Calculated properties

| Formula | Space group | Theory | Result |
|---|---|---|---|
| MgY₂ | Pnma, No. 62 | r2SCAN | average Bader volume of Y 26.3 Å³; average Bader volume of Mg 37.0 Å³ |
| OsMg₂BaH₈ | P4₂/mmc, No. 131 | HSE06 | calculated VBM–CBM gap 3.31 eV |
| C18H12N6NiS4 | P-1 | r²SCAN+rVV10 | Bader partial charge averaged over Ni sites 0.54 e; Bader partial charge averaged over C sites 0.31 e; Bader partial charge averaged over N sites -1.31 e; Bader partial charge averaged over H sites 0.20 e; Bader partial charge averaged over S sites -0.13 e |
| BiLi₂S₃ | P-1, No. 2 | r2SCAN | cell volume per atom 21.8 Å³/atom |